First-principles data

[r²SCAN] Y4Ni2Ru in C2/m: Y 4d contribution to N(E_F) in states per eV per Y atom = 0.73, Ni 3d contribution to N(E_F) in states per eV per Ni atom = 0.33, Ru 4d contribution to N(E_F) in states per eV per Ru atom = 0.20
[r²SCAN] Ni4PtCu in Cmmm: Ni 3d contribution to N(E_F) in states per eV per Ni atom = 1.48, Pt 5d contribution to N(E_F) in states per eV per Pt atom = 0.66, Cu 3d contribution to N(E_F) in states per eV per Cu atom = 0.42